First-principles data

A 2D slab of Br3CaTl [P2_1/m] (1L nanosheet) was studied in rVV10 (remark: doubtful), where its mean electron mass equals 1.04 electron masses.
CrNi3S4 [P-43m] was studied in DFT-r2SCAN, where its density of states within about 0.4 eV of the Fermi level equals 0.588 states/eV per atom, its spin polarisation near the Fermi level equals -43.00 % and its largest spin moment on one atom equals 0.535 μB.
Within DFT-HSE06, As4Ga4In3P3 [R3m] is found to have a calculated widest gap near the Fermi level of 0.692 eV and a calculated gap between filled and empty levels of 0.692 eV.
Within DFT-PBEsol, the At6Cs2Po(111) surface [Fm-3m] (6.9 Å thick film) is found to have a surface energy of 0.07 J/m².
In2GaAlS6 [C2/c] was studied in HISS+SOC, where its calculated widest gap near the Fermi level equals 2.892 eV and its calculated gap between filled and empty levels equals 2.892 eV.
Within DFT-HSE06, an yttrium dopant on a magnesium site in chalcopyrite As2MgSi [I-42d] (on 1 of 16 sublattice sites) (remark: doubtful) is found to have a net spin moment of the cell of 1 μB.
Within DFT-PBEsol, the (11-20) surface of Ti4GeC2Bi [P-6m2] (6.3 Å film) is found to have a calculated band gap of 0.00 eV.
Within PET-OMAD-S+D3(BJ) (machine-learned potential), Hg2ZnSTe2 [I-4m2] (remark: without LO-TO splitting) is found to have a top optical phonon of 233 cm⁻¹.
Ba2CaFeO6 [Fm-3m] was studied in MACE-MPA-0 (machine-learned potential), where its lowest optical phonon at the zone centre (negative if imaginary) equals 83.69 cm⁻¹.
Within DFT-HSE06, an iron dopant on a vanadium site in CV2 [P-3m1] (on 1 of 18 sublattice sites) (remark: doubtful: it includes the strain energy of another functional's geometry) is found to have a substitution energy of 2.98 eV.
A cadmium dopant on a titanium site in C54 Si2Ti (on 1 of 12 sublattice sites) was studied in r2SCAN-L (remark: doubtful: it includes the strain energy of another functional's geometry), where its substitution energy equals 4.12 eV.
Within DFT-PBEsol, Nb3TaTi2 [P-1] is found to have a lowest optical phonon at the zone centre (negative if imaginary) of 81.27 cm⁻¹.
the HfSeTe(100) surface [F-43m] (9.7 Å thick film) was studied in HISS (remark: doubtful: it includes the strain energy of another functional's geometry), where its surface energy equals 0.76 J/m².
Within DFT-PBEsol, a lithium dopant on a gold site in AsAuC2Ti4 [P-6m2] (on 1 of 4 sublattice sites) is found to have a density of states within about 0.4 eV of the Fermi level of 0.652 states/eV per atom.
Ag4Se5Te [I4/m] was studied in LAK, where its volume equals 24.0 Å³ per atom.
the H6IrNaRa(110) surface [F-43m] (8.4 Å thick film) was studied in HISS+SOC (remark: doubtful: the cells may differ in a second way, such as a distortion that only some of them made, so their differences needn't come from the stated change), where its ionization potential equals 5.61 eV.
Within DFT-PBEsol, In5N2P3 [Cm] is found to have an energy of formation of -0.03 eV per atom.
Within vdW-DF-cx, the neutral carbon interstitial in LaSiZn [P6_3/mmc] (36-atom supercell, elemental reference states) (remark: doubtful: it includes the strain energy of another functional's geometry) is found to have a defect formation energy of 1.20 eV.
Within DFT-HSE06, the Cr2LaP2(101) surface [I4/mmm] (7.1 Å thick film) (remark: doubtful: it includes the strain energy of another functional's geometry) is found to have a surface energy of 1.06 J/m².
Within DFT-r2SCAN, AgGeInO4 [I-4] is found to have a lattice constant a of 5.440 Å and a lattice constant c of 7.775 Å.
Within MACE-MPA-0+D3(BJ) (machine-learned potential), Sb2Te5 [C2/m] (remark: doubtful: it relaxed to a cell whose proportions differ from the given one's by over 8%) is found to have a shear modulus (Hill average) of 9.42 GPa, a Young's modulus (Hill average) of 24.81 GPa and a Poisson's ratio (Hill average) of 0.317.
rhombohedral LaFeO3 [R-3c] was studied in PBEsol+DMFT, where its largest lasting moment of a d shell in the paramagnet equals 4.636 μB and its largest instantaneous moment of a d shell equals 4.669 μB.
Within DD-r2SCANH, a neutral silver-site vacancy in AgCl6CoRb2 [Fm-3m] (40-atom host supercell) (remark: doubtful: the k-mesh, or the interpolation on it, may be too coarse) is found to have a calculated widest gap near the Fermi level of 0.867 eV and a calculated gap between filled and empty levels of 0.867 eV.
A neutral O interstitial in Ca4La2As3O2 [I4/mmm] (44-atom cell) was studied in DFT-HSE06 (remark: doubtful), where its density of states within about 0.4 eV of the Fermi level equals 0.117 states/eV per atom.